DFT results

We ran r2SCAN+D3(BJ) on W-site Ir (Ir<sub>W</sub>) in tungstenite (tungsten disulphide) in P6<sub>3</sub>/mmc (sublattice concentration 1/8) and found that its unit cell dimension a is 3.174 Å, its c lattice constant is 12.37 Å, its mean dopant–neighbour distance over the 6 closest atoms is 2.444 Å and its relative change in volume per atom is 0.661 %.
When Te substituting for As (site 1 of 2) in Mg2Ge2PAs3 in C2 (1 in 12) is calculated with r2SCAN, the unit cell dimension a is 12.46 Å, the cell length b is 5.902 Å, the c lattice constant is 5.949 Å, the mean dopant–neighbour distance over the 4 closest atoms is 2.760 Å and the relative change in volume per atom is 2.001 %.
When In-site Sn (Sn<sub>In</sub>) (site 2 of 3) in Al<sub>2</sub>GaIn<sub>3</sub>As<sub>6</sub> in Cm (sublattice concentration 1/9) is calculated with r2SCAN, the unit cell dimension a is 13.87 Å, the cell length b is 4.167 Å, the c lattice constant is 11.82 Å, the mean dopant–neighbour distance over the 4 closest atoms is 2.678 Å and the relative change in volume per atom is 0.892 %.
We ran r2SCAN on Al-site Sn (Sn<sub>Al</sub>) in AlNiLa in P2<sub>1</sub>/c (sublattice concentration 1/8) and found that its unit cell dimension a is 6.027 Å, its cell length b is 6.452 Å, its c lattice constant is 8.202 Å, its mean dopant–neighbour distance over the 3 closest atoms is 2.541 Å and its relative change in volume per atom is 1.310 %.